When a Zn atom (bonded to 4 O at 1.88 to 2.19 Å) in amorphous InGaZnO4 (cooled at 270 K/ps) (defect-free, quenched sample 3) is calculated with HSE06 on r²SCAN geometries (remark: such values missed their lab check; a learned potential made the glass), the ⁶⁷Zn quadrupolar coupling constant C_Q is -23.9 MHz.